Formula  Symmetry  Case  Functional  Remark  Initial-state Te 3d core-level binding-energy shift relative to the perfect crystal, averaged over 3 atoms 2.9 Å from the defect center [eV]  Initial-state Cd 3d core-level binding-energy shift relative to the perfect crystal, averaged over 3 atoms 3.7 Å from the defect center [eV]  ΔE<sub>B</sub>(Te 3d) w.r.t. perfect bulk (initial-state approx., 1 atom, 3.8 Å from defect center) [eV]  Initial-state Te 3d core-level binding-energy shift relative to the perfect crystal, averaged over 3 atoms 4.4 Å from the defect center [eV]  Initial-state Cd 3d core-level binding-energy shift relative to the perfect crystal, averaged over 2 atoms 4.9 Å from the defect center [eV]  Initial-state Cd 3d core-level binding-energy shift relative to the perfect crystal, averaged over 3 atoms 5.6 Å from the defect center [eV]
zinc-blende CdTe  F-43m  In on Cd's site next to interstitial H, charge 0  r²SCAN  such values missed their lab check, which had only other elements  0.13  -0.03  -0.25  -0.01  0.05  -0.08